Calculated properties

Crystal & Symmetry & Case & Theory & Specific surface energy [J/m2] \\
\hline
Hf3ZrN4 & R-3m & (01-15) surface & DFT (r2SCAN) & 1.91 \\